Computed values

| compound | space group | case | method | remark | result |
|---|---|---|---|---|---|
| amorphous phase of Zn$_2$SiO$_4$ | - | reaction Si-O + HF → Si-F + H-O of one molecule with one Si-O bond, mean of representative bonds, n = 2 | PBE0-D3(BJ) on r2SCAN+rVV10 geometries | barely checked against measurements; a learned potential made the glass; probably about 0.2 eV too low, to judge by coupled cluster on molecules; the search is unsure in glasses with a metal; many such bonds gave no path; the molecule may have easier ways to react; at some sites a higher saddle may lie on the way; at some sites it includes the molecule's move from another atom, where it may react more easily; at some sites the molecule is no longer intact at the start | activation energy relative to the molecule's lowest-energy state next to the bond 0.56 eV |
| B2 ZnRh | - | - | r2SCAN+rVV10//rev-vdW-DF2 | not checked against measurements | harmonic-level free energy change on formation from the elements at 200 °C -0.415 eV per atom; harmonic-level free energy change on formation from the elements at 300 °C -0.411 eV per atom; harmonic-level free energy change on formation from the elements at 400 °C -0.407 eV per atom |
| substitutional copper impurity on a host site 2.3 Å below the stepped (10$\bar{1}$5) face of ruthenium | - | - | r2SCAN+rVV10 on rescaled rev-vdW-DF2 geometries | the same calculation in rev-vdW-DF2 missed its lab check on pure metals | substitutional formation energy E$_{form}$ (Cu supplied by solid copper, Ru removed to solid ruthenium) 0.71 eV; seg. energy (ref. like site at depth 3.9 Å, negative favors this site) -0.12 eV |
| amorphous InGaZnO4 (cooled at 3 K/ps) | - | O atom (bonded to 3 In; 3.20 Å from the defect) at an O vacancy (charge 0; the missing O was bonded to 1 In and 2 Ga; nearest metals Ga at 1.5 Å, Ga at 1.7 Å, In at 2.4 Å, In at 3.2 Å and Ga at 3.6 Å) | LAK on r2SCAN geometries | such values missed their lab check; a learned potential made the glass | ¹⁷O NMR quadrupolar coupling parameter C_Q 4.16 MHz |
| the gas-phase oxidative addition MoBr4 + SiH4 → MoH(SiH3)Br4 | - | - | ωB97M-V on a saddle from the learned potential OrbMol-v2 | not checked against measurements; DFT didn't confirm this saddle | electronic energy of the singlet transition state relative to the separated reactants 102.4 kJ/mol |
| rock-salt tantalum carbide | - | manganese atom occupying a tantalum lattice site (Mn$_{Ta}$) | RPBE | not checked against measurements | relaxation volume ΔV$_{rel}$ -2.1 Å3; on-site magnetic moment of the solute 3.1 Bohr magnetons; difference in total spin moment between the defective and perfect supercells, M(defect) − M(perfect) 3.3 Bohr magnetons; dE_f/dε for biaxial strain in the (001) plane, tension positive 66 meV/%; slope of defect formation energy vs. axial tensile strain, uniaxial stress in the [100] direction 28 meV/% |
| a-Al$_2$O$_3$/a-In$_3$GaZn$_2$O$_8$ interface with a nearby oxygen vacancy | - | a-In$_3$GaZn$_2$O$_8$ side, 2.3 Å from interface 1, local coordination 2 Ga + 1 Zn, Fermi level at the valence band maximum of a-In$_3$GaZn$_2$O$_8$, O$_2$ molecule reference | HSE06 hybrid DFT | one site in one model; includes a wider rearrangement of the stack; not converged with the cell's size; a lower structure may be missing; not checked against measurements | ΔH$_f$ (q = +2) -1.96 eV |
| nickel monoaluminide | Pm$\bar{3}$m | free-standing (110) slab, 1.21 nm thick,, 6-atomic-layer slab, ordered O adsorption on the top side at a coverage of 8.6 × 10¹⁴ atoms/cm², conduction along [001] at 300 K | RPBE on rescaled r2SCAN geometries | not checked against measurements | width-normalised Sharvin conductance G$_{Sh}$/W 11.6 G₀/nm; area-normalized ballistic conductance 0.725 ×10¹⁵ S/m²; ballistic conductance per unit area relative to bulk 0.751; conductivity relative to bulk at the same constant relaxation time 0.554; ballistic conductance normalised by that of the bare film for the same transport direction 0.745 |
| IrCp(CO)2 adsorbed on Al/Ir-terminated IrAl(110) | - | - | detailed balance with unit sticking on optB88-vdW//rev-vdW-DF2 | the same calculation in rev-vdW-DF2 missed its lab check on binding energies | log10 k$_{des}$ (s⁻¹) at 200 °C -10.0; log10 k$_{des}$ (s⁻¹) at 300 °C -5.0; log10 k$_{des}$ (s⁻¹) at 400 °C -1.6 |
| interstitial H in amorphous In-Ga-Zn oxide (In:Ga:Zn = 1:1:2) | - | 162-atom sample no. 7, Fermi level at the conduction band minimum, against ½H2 | HSE06 (relaxed in HSE06) | a learned potential made the glass; the activation energy is too high, to judge by measurements; corrected for the glass's own relaxation | combined formation (lowest) and long-range migration energy, E$_f$ + E$_b$, in the +1 charge state 0.37 eV |
| tetragonal P42/nmc HfO$_2$ with N occupying 9.38% of anion sites and compensating V_O on 4.69% of O sites | - | fully relaxed Hf$_{32}$O$_{55}$N$_6$ supercell | DFT-LDA | not checked against measurements | shortest edge length of the pseudo-cubic unit cell 5.004 Å; middle pseudocubic lattice parameter 5.018 Å; max(a$_{pc}$, b$_{pc}$, c$_{pc}$) 5.055 Å |
| sapphire (alumina) | - | phosphorus in an interstitial position (P$_{i}$), direction-averaged, q = +3, n$_{def}$ = 1e20 cm⁻³, carrier-phonon scattering not included | HSE06 (partly with r2SCAN force constants) + T-matrix and Boltzmann transport | the same calculation in r2SCAN missed its lab check on dopants that give free carriers; the defect's scattering is probably a little low | loss of lattice thermal conductivity (LTC) at 300 K 30 %; added lattice thermal resistivity Δ(1/κ$_L$) at 300 K 12 m K/kW |
| silicon on the nitrogen site in freestanding monolayer h-BN | - | - | r2SCAN+rVV10 | depends on the cell's size; not checked against measurements | formation energy when neutral (from diamond-structure Si and N2 gas) 7.80 eV |
| gaseous HfH2F | - | name: fluorodihydridohafnium | CCSD(T)//ωB97X-D3(BJ) | not checked against measurements; a structure keeps a stray imaginary mode; spin-contaminated | vertical electron affinity (VEA) 0.70 eV; adiabatic EA 0.75 eV |
| atomic N adsorbed on Mo/Si-terminated tetragonal MoSi2(110) | - | - | optB88-vdW//rev-vdW-DF2 | the same calculation in rev-vdW-DF2 missed its lab check | energy of formation from NH$_3$(g) and H$_2$(g) -0.61 eV |
| SiH2Cl2 adsorbed on Co/Si-terminated CoSi(100) precovered with 20.5 Co per nm² | - | 1.17 nm² cell | RPBE//rev-vdW-DF2 | the same calculation in rev-vdW-DF2 missed its lab check on clean surfaces; it may split as it lands; an adsorbed state may be short-lived; it binds differently on the clean surface | adsorption energy difference from the bare surface (positive if weaker) 1.03 eV |
| aqueous conversion of [VO(C2H3O2)(OH)2(H2O)] (distorted octahedral, singlet, ligand bound by 2 carboxyl O) to [VO2(C2H3O2)(H2O)] (trigonal bipyramidal, singlet, ligand bound by 2 carboxyl O) | - | balanced by liquid water; ligand, in any protonation state: acetate | ωB97M-V/SMD//B3LYP-D4 with no outer waters | not checked against measurements | standard Gibbs free energy change at 25 °C 3.2 kJ/mol |
| antipolar orthorhombic ZrO$_2$ (Pbca) with 3.12 cat.% La, 3.12 cat.% Ga and charge-compensating oxygen vacancies (1.56% of O sites) | - | fully relaxed Zr$_{30}$LaGaO$_{63}$ supercell, one special quasi-random structure | r2SCAN meta-GGA | not checked against measurements | energy referenced to the polar Pca21 structure -12.9 meV per formula unit |
| gas-phase dissociation SiCpCl → SiCl + Cp | - | - | ωB97M-V//ωB97X-D3(BJ) | not checked against measurements | bond dissociation energy D_0 3.23 eV |
| gaseous PMe2Ph | - | name: dimethyl(phenyl)phosphine | binary-encounter-Bethe (BEB) theory on Hartree-Fock orbitals with an ωB97M-V threshold | not checked against measurements | total electron-impact ionization cross section Q$_{ion}$(70 eV) 21.9 Å²; total electron-impact ionization cross section Q$_{ion}$(100 eV) 21.1 Å²; total electron-impact ionization cross section Q$_{ion}$(200 eV) 16.5 Å²; total electron-impact ionization cross section Q$_{ion}$(500 eV) 9.54 Å²; total electron-impact ionization cross section Q$_{ion}$(1000 eV) 5.75 Å² |
| single Al atom inserted into an amorphous SiN:H network with 20 at.% H | - | q = 0, average of the lowest-energy sites of the cells | r2SCAN meta-GGA | this method missed its lab check; the glass is a bond-switching model; an electronic state is unsure; charge or spin leaves the guest in some cells; the guest binds to a flaw of the glass in some cells | nearest-neighbor distance of Al 1.76 Å |
| amorphous SiO$_2$ with a surface F density of 4.1 nm⁻² | - | RuO4 adsorbed, supercell area of 1.45 nm² | rev-vdW-DF2//r2SCAN+rVV10 | not checked against measurements; one patch of a glass that a learned potential made; the slab has a lower form | energy of molecular adsorption, with negative values meaning bound -0.40 eV |
| bare WC(0001), ending in W | - | etch step CH3F(g) → CH2 (on 3 W) + F (on 1 W) + H (on 3 W) (CH3F breaking its C-F bond), cell area 0.88 nm² | transition-state theory on RPBE//r2SCAN+rVV10 | not checked against measurements; the saddle may be that of another motion | log10 of the rate in s⁻¹ at which a free site reacts over the barrier with the gas at 1 Torr, 25 °C -15.5; log10 of the rate in s⁻¹ at which a free site reacts over the barrier with the gas at 1 Torr, 250 °C -8.0; log10 of the rate in s⁻¹ at which a free site reacts over the barrier with the gas at 1 Torr, 600 °C -3.8 |
| a-InGaZnO (In:Ga:Zn = 2:1:1) | - | O atom (bonded to 2 In, 1 Ga and 1 Zn; 3.06 Å from the defect) at interstitial H (charge -1; as H on metal; nearest metals Zn at 1.5 Å, Ga at 2.1 Å, In at 2.6 Å, In at 3.2 Å and Ga at 3.5 Å) | LAK on r2SCAN geometries | such values missed their lab check; a learned potential made the glass; usually not the lowest form at this charge | ¹⁷O NMR quadrupolar coupling parameter C_Q -2.24 MHz |